First-principles data

Pd2Cu2Zn7 (Imm2) by r²SCAN -> Pd 4d partial density of states at the Fermi level per eV per Pd atom 0.14, Cu 3d partial density of states at the Fermi level per eV per Cu atom 0.072, Zn 3d partial density of states at the Fermi level per eV per Zn atom 0.006
scandium niobium rhodium boride Sc₂NbRh₅B₂ (P4/mbm, No. 127) by r²SCAN -> B 2p orbital occupancy per atom 2.5, B 2p-band center vs. EF (occupied states) -4.63 eV
Sr2AgIn4Ga3 (P-4m2) by r²SCAN -> ε″ (interband, 0.5 eV) 45, ε″ (interband, 0.75 eV) 29, ε″ (interband, 1 eV) 28, ε″ (interband, 1.25 eV) 24, ε″ (interband, 1.5 eV) 23, ε″ (interband, 2 eV) 28
CaSi₆N₈ (Imm2, No. 44) by r²SCAN -> n-type DOS effective mass 1.9 m₀, NC (300 K) 6.5e+19 per cm³, gap to the next-higher conduction band 1.43 eV, mh 1.8 m₀, hole density-of-states effective mass 3.5 m₀, valence band effective density of states Nv at 300 K 1.7e+20 per cm³
C₃H₅CdNO₂S (P2₁2₁2₁, No. 19) by r²SCAN+rVV10 -> a-axis electron effective mass 0.57 m₀, electron m* (∥ b) 1.9 m₀, electron effective mass along the c axis 2.6 m₀
KPrGeSe₄ (P2₁, No. 4) by r²SCAN+rVV10 -> EFG tensor eigenvalue Vzz for K 0.83 ×10²¹ V/m², asymmetry parameter η of the K EFG tensor 0.32, absolute value of the nuclear quadrupole coupling constant of potassium 1.21 MHz, highest-frequency K NQR line 0.617 MHz, EFG tensor eigenvalue Vzz for Ge -2.27 ×10²¹ V/m², asymmetry parameter η of the Ge EFG tensor 0.66
CsKSiSe₃ (C2/m, No. 12) by r²SCAN+rVV10 shifted to the HSE06 gap -> index of refraction along b at a wavelength of 589 nm 2.02, index of refraction at 589 nm along a principal axis tilted 11° from a 2.15, index of refraction at 589 nm for light polarized 48° from the c-axis 2.17
scandium rhodium beryllium boride Sc₂Rh₅BeB₂ (P4/mbm, No. 127) by r²SCAN -> C11 336 GPa, C12 160 GPa, C13 136 GPa, C33 339 GPa, C44 87.5 GPa, C66 127 GPa